formula; system; theory; remark; result
α-quartz SiO2(0001) with 9.7 geminal silanols per nm²; etch step (*O)2Si(OH)2 + SF4(g) → (*O)2SiF(OH) + SF3(OH)(g) (SF4 replacing OH), 1.44 nm² cell; transition-state theory on rev-vdW-DF2//r2SCAN+rVV10; r2SCAN+rVV10 missed its lab check on barriers; "log10 of the rate in s⁻¹ at which a free site reacts over the barrier with the gas at 1 Torr, 25 °C -12.2; log10 of the rate in s⁻¹ at which a free site reacts over the barrier with the gas at 1 Torr, 250 °C -6.9; log10 of the rate in s⁻¹ at which a free site reacts over the barrier with the gas at 1 Torr, 600 °C -3.8; log10 of the surface reaction rate constant in s⁻¹ at 25 °C, from the adsorbed state -4.6; log10 of the surface reaction rate constant in s⁻¹ at 250 °C, from the adsorbed state 2.1; log10 of the surface reaction rate constant in s⁻¹ at 600 °C, from the adsorbed state 5.6"
otherwise H-covered Si(001)-2×1 with unrebonded SB steps; reaction SiH3Cl(g) → SiH2Cl* + H* (dissociative adsorption) at two neighbouring atoms of a step's edge (bare Si and bare Si), 4.73 nm² cell; transition-state theory on rev-vdW-DF2//r2SCAN+rVV10; "r2SCAN+rVV10 missed its lab check on barriers; a spin crossing wasn't calculated; its electronic state is in doubt"; "decadic logarithm of the rate per available site in 1/s, from the gas phase over the barrier, at 1 Torr and 400 °C 4.5; decadic logarithm of the rate per available site in 1/s, from the gas phase over the barrier, at 1 Torr and 600 °C 4.2; decadic logarithm of the rate per available site in 1/s, from the gas phase over the barrier, at 1 Torr and 800 °C 4.0; decadic logarithm of the rate per available site in 1/s, from the gas phase over the barrier, at 1 Torr and 1000 °C 3.9"
Si0.5Ge0.5(100)-(2×1), with one Cl on each dimer atom; "etch step (*Si)SiCl3 + HCl(g) → *SiH + SiCl4(g) (HCl breaking the last Si-Si back bond; once the site has reacted with 2 HCl), 1.22 nm² cell"; transition-state theory on rev-vdW-DF2//r2SCAN+rVV10; "r2SCAN+rVV10 missed its lab check on barriers; a higher saddle may lie on the way; a lower path may exist; includes the strain of a crowded layer; one random arrangement of the alloy"; "log10 of the rate in s⁻¹ at which a free site reacts over the barrier with the gas at 1 Torr, 25 °C -23.8; log10 of the rate in s⁻¹ at which a free site reacts over the barrier with the gas at 1 Torr, 250 °C -12.4; log10 of the rate in s⁻¹ at which a free site reacts over the barrier with the gas at 1 Torr, 600 °C -6.1; log10 of the surface reaction rate constant in s⁻¹ at 25 °C, from the adsorbed state -17.3"